First-principles data

clean Pt(111) surface, one impact of a neutral 6.8 eV Xe atom, incident at 30° from the normal, on a line that passes 1.11 Å from Pt at the top and 1.77 Å from Pt at the top, slab at 0 K; r2SCAN molecular dynamics (remark: one trajectory, not a mean); greatest depth of the Xe (below the host's highest atom, negative above it): -1.59 Å; closest approach of the projectile to any Pt atom: 2.18 Å; greatest recoil energy of any of the slab's Pt atoms: 1.94 eV